First-principles data

Q: What does HISS give for a Ge dangling bond (backed by three Ge) with added H near the interface of GeO2 on Ge(001) (model 2) (2.3 Å from interface 1 on the Ge side) (remark: one site in one model; a lower structure may be missing; not checked against measurements)?
A: The passivation reaction energy ΔEr (products minus reactants, H2 molecules as the atom reservoir, EF at mid-gap of Ge) is -0.75 eV.

Task: estimate the HISS result for near-interfacial V_O (H added) in Al2O3/Si(001) (0.2 Å into the amorphous Al2O3 from interface 1, the upper (001) face of Si against Al2O3) (remark: one site in one model; not checked against measurements).
Answer: passivation reaction energy ΔEr (products minus reactants, H2 molecules as the atom reservoir, EF at mid-gap of Si) 0.28 eV

Q: What does hybrid DFT (HSE06) give for O vacancy decorated with 2 H atoms near the amorphous SiO2/amorphous InGaZnO4 interface (1.6 Å deep in a-SiO2, measured from interface 1) (remark: one site in one model; the passivant doesn't stay bonded at the defect; includes a wider rearrangement of the stack; its depth differs with its charge; not checked against measurements)?
A: The ΔE of the passivation reaction with H2 molecules as reference, EF = midgap of a-InGaZnO4 (ΔE < 0 exothermic) is -3.14 eV.

Task: estimate the DFT (r2SCAN) result for substitutional titanium (Ti_Ga) with additional hydrogen near the a-Al2O3/a-InGaZnO4 heterointerface (2.2 Å deep in a-InGaZnO4, measured from interface 1) (remark: one site in one model; not checked against measurements).
Answer: ΔE of the passivation reaction with H2 molecules as reference, EF = midgap of a-InGaZnO4 (ΔE < 0 exothermic) -1.52 eV

Task: estimate the DFT (r2SCAN) result for a Ge dangling bond (backed by two Si and one Ge) with added H near the interface of SiO2 on relaxed Si0.5Ge0.5(001) (at a depth of 0.5 Å in the Si0.5Ge0.5 from interface 2) (remark: one site in one model; a lower structure may be missing; the same calculation in HSE06 missed its lab check).
Answer: final-minus-initial energy of the passivation reaction, exchanging atoms with molecular H2, at EF = Ev + Eg/2 of Si0.5Ge0.5 -0.60 eV

Q: What does HISS give for Mg on In's site with added H near the interface of amorphous HfO2 on amorphous In3GaZn2O8 (3.2 Å into the amorphous In3GaZn2O8 from interface 1) (remark: one site in one model; not checked against measurements)?
A: The ΔE of the passivation reaction with H2 molecules as reference, EF = midgap of a-In3GaZn2O8 (ΔE < 0 exothermic) is -1.97 eV.

Q: What does DFT (r2SCAN) give for substitutional tungsten (W_In) with additional hydrogen near the a-Al2O3/a-In3GaZn2O8 heterointerface (2.5 Å deep in a-In3GaZn2O8, measured from interface 1) (remark: one site in one model; includes a wider rearrangement of the stack; its depth differs with its charge; not checked against measurements)?
A: The ΔE of the passivation reaction with H2 molecules as reference, EF = midgap of a-In3GaZn2O8 (ΔE < 0 exothermic) is -2.31 eV.

Q: What does HISS give for a regular Si-Si bond with added 2 H near the interface of nitrided SiO2 on Si(001) (1.2 Å from interface 1 on the Si side) (remark: one site in one model; not checked against measurements)?
A: The passivation reaction energy ΔEr (products minus reactants, H2 molecules as the atom reservoir, EF at mid-gap of Si) is -0.34 eV.